- MgCl2 (10-14) surface, ligand transfer Cl* + CH3COOH → CH3COO* + HCl, which hands CH3COO to a top Mg atom (originally bonded to 5 Cl), 1.56 nm² supercell: rev-vdW-DF2//r2SCAN+rVV10 (remark: r2SCAN+rVV10 missed its lab check on barriers) activation barrier (from the adsorbed state) 0.77 eV, transition-state energy (relative to the separated reactants) -0.27 eV, reverse barrier (from the adsorbed products) 0.01 eV, overall barrier (largest rise from any state to a later one, desorption included) 1.06 eV
- single Mo atom adsorbed at an A-type, square-microfaceted step of Pd(111): RPBE (remark: the same calculation in r2SCAN+rVV10 missed its lab check on barriers; the adatom is metastable, as it's lower once it enters or rearranges the surface; functionals disagree on its spin; the slab's magnetism may be an artefact) hopping barrier on the upper terrace 0.078 eV, hopping barrier along the step's foot 0.796 eV, barrier for descending the step by a hop, from its upper edge 0.979 eV, Ehrlich-Schwoebel barrier by a hop (descent saddle less terrace saddle) 0.901 eV, barrier for descending the step by exchange, from its upper edge 0.288 eV, Ehrlich-Schwoebel barrier by exchange (descent saddle less terrace saddle) 0.210 eV
- interstitial H in amorphous Ga-Sn oxide (Ga:Sn = 1:1), Fermi level at the conduction band minimum, against ½H2: HSE (remark: a learned potential made the glass; not checked against measurements; some of its traps are shallow in r2SCAN, and may ionise in a larger cell) standard deviation over sites of the formation energy (charge -1) 0.40 eV
- SiH2SiH2 adsorbate on delta-Ni2Si(100) indexed with b < a < c, Ni termination, precovered with PF3 at 2.9 nm⁻², supercell area of 1.05 nm²: rev-vdW-DF2 (remark: the layer rearranges into a higher form than its reference, and a lower one may exist) shortest bond from adsorbate Si to surface Ni 2.31 Å, shortest bond from adsorbate Si to surface Si 2.86 Å, shortest bond from adsorbate H to surface Ni 1.62 Å, longest Si-H bond length within the adsorbate 1.68 Å, Si-Si bond length within the adsorbate 2.37 Å